First-principles data

When BN (Fmm2, no. 42) is calculated with PET-MAD-S 1.6 (machine-learned potential) (remark: doubtful: it includes the strain energy of another functional's geometry), the formation energy per atom is -1.41 eV/atom. Experiment gives BN (hexagonal, P63/mmc) a formation enthalpy of -254.4 kJ/mol (298 K).
We ran PBE on Sc2CuGa8 (P4/mmm, no. 123) and found that its formation energy per atom is -0.36 eV/atom.
When Sr2PbHfO6 (P4/mmm, no. 123) is calculated with PBEsol, the formation energy per atom is -2.58 eV/atom.
When TiWN (Cm, no. 8) is calculated with vdW-DF-C09, the formation energy per atom is -1.17 eV/atom.
We ran PET-OMat-S (machine-learned potential) on ZrTi6PtSi8 (Pm, no. 6) and found that its formation energy per atom is -0.69 eV/atom.
When HfZr2Ti2N5 (R-3m, no. 166) is calculated with r2SCAN (remark: doubtful: it includes the strain energy of another functional's geometry), the formation energy per atom is -1.94 eV/atom.
When BiSb (P63mc, no. 186) is calculated with PBEsol, the formation energy per atom is 0.17 eV/atom.
When Cu2Co3Ni3 (P4mm) is calculated with LAK (remark: doubtful: it includes the strain energy of another functional's geometry), the formation energy per atom is 0.11 eV/atom.
When CoRu3 (R-3m, no. 166) is calculated with AM05 (remark: doubtful), the formation energy per atom is 0.18 eV/atom.
We ran PBE+D3(BJ) on VPtTe4 (P2/m, no. 10) and found that its formation energy per atom is -0.27 eV/atom.
When VFe (Cmmm, no. 65) is calculated with PBEsol, the formation energy per atom is -0.13 eV/atom.
When spinel CuCr4FeS8 is calculated with r2SCAN (remark: doubtful: it includes the strain energy of another functional's geometry), the formation energy per atom is -0.91 eV/atom.
When GaAlBAs3 (C2221, no. 20) is calculated with r2SCAN (remark: doubtful: it includes the strain energy of another functional's geometry), the formation energy per atom is -0.29 eV/atom.
We ran revPBE on Cs2AgLaCl6 (Fm-3m, no. 225) (remark: doubtful: it includes the strain energy of another functional's geometry) and found that its formation energy per atom is -1.85 eV/atom.
We ran PBEsol on Nb6AlAs (Pm-3) and found that its formation energy per atom is -0.31 eV/atom.
When ZrGe2SiO8 (Cmm2) is calculated with LDA, the formation energy per atom is -2.60 eV/atom.
When FeCoNi6 (P4/mmm) is calculated with PW91 (remark: doubtful: it includes the strain energy of another functional's geometry), the formation energy per atom is -0.03 eV/atom.
We ran LAK on ordered Cd0.5Hg0.5Te (R3m, no. 160) and found that its formation energy per atom is -0.32 eV/atom.
We ran PBE on Cs2Zn3N2S (P6/mmm, no. 191) and found that its formation energy per atom is -0.11 eV/atom.
When tetragonal rutile SnO2 is calculated with r2SCAN (remark: doubtful: it includes the strain energy of another functional's geometry), the formation energy per atom is -1.89 eV/atom. In the lab, SnO2 (P42/mnm) shows a formation enthalpy of -138.8 kcal/mol (rutile).
When LaScTa2O8 (Cm) is calculated with r2SCAN (remark: doubtful: it includes the strain energy of another functional's geometry), the formation energy per atom is -3.41 eV/atom.
When V3W6Co3C2 (Imm2, no. 44) is calculated with PBE, the formation energy per atom is -0.13 eV/atom.
We ran PET-OMAD-S (machine-learned potential) on hexagonal YSi2 and found that its formation energy per atom is -0.62 eV/atom.
We ran PBE on ordered Sn0.5Si0.5O2 (P-3m1, no. 164) and found that its formation energy per atom is -1.80 eV/atom.
When CoPtGeSi (Pmm2, no. 25) is calculated with PBE, the formation energy per atom is -0.30 eV/atom.
When Zr5Nb3 (Pm, no. 6) is calculated with LDA, the formation energy per atom is 0.16 eV/atom.
We ran LAK on ordered ZnS0.25Se0.75 (R3m, no. 160) (remark: doubtful: it includes the strain energy of another functional's geometry) and found that its formation energy per atom is -0.94 eV/atom.
We ran SCAN on a free-standing 2D crystal of CuI and found that its formation energy per atom is -0.27 eV/atom.
When GaAlPSb (Pmm2, no. 25) is calculated with LDA, the formation energy per atom is -0.26 eV/atom.
When ScLuGa2O6 (P-3m1, no. 164) is calculated with MACE-MPA-0 (machine-learned potential), the formation energy per atom is -2.89 eV/atom.
When KCl is calculated with SevenNet-0 (machine-learned potential), the formation energy per atom is -2.04 eV/atom. When it is measured, the formation enthalpy is -436.75 kJ/mol, or -2.2633 eV/atom (298.15 K).
When rutile TiO2 is calculated with r2SCAN (remark: doubtful: it includes the strain energy of another functional's geometry), the formation energy per atom is -3.36 eV/atom. When it is measured, the formation enthalpy is -3.261 eV/atom (rutile, 298 K).